Compound & Symmetry & System & Theory & Remark & Surface energy [J/m2] \\
\hline
Cd$_2$Zn$_3$S$_2$Te$_3$ & R3m, #160 & (11$\bar{2}$0) surface, 4.2 Å thick & vdW-DF-cx & doubtful: it includes the strain energy of another functional's geometry & 0.36 \\